Calculated properties

rev-vdW-DF2 run on reaction Al(N(CH3)2)(Me-amd)* → Al(N(CH3)2)* + Me-amd* on Al/Cu-terminated η2-CuAl(001) (axes b < c < a), Me-amd: N,N'-dimethylacetamidinate (remark: the saddle has no imaginary mode on a rigid slab; DFT didn't follow the whole path) finished: r(Al···N) of the scissile bond in the transition structure = 2.10 angstrom, net QTAIM charge on the adsorbate in the transition state = -0.56 e, zero-point vibrational energy correction to the forward reaction barrier = 0.04 eV
HSE run on wurtzite AlN in P63mc, Sc on Al's site next to interstitial H, net spin 1 μB at charge 0 and 0 μB at charge -1 (remark: one charge is never the lowest (negative U); such values missed their lab check) finished: emission linewidth at 0 K for electron capture by the 0 charge state = 0.75 eV, PL FWHM (0 K, hole capture, initial charge -1) = 0.58 eV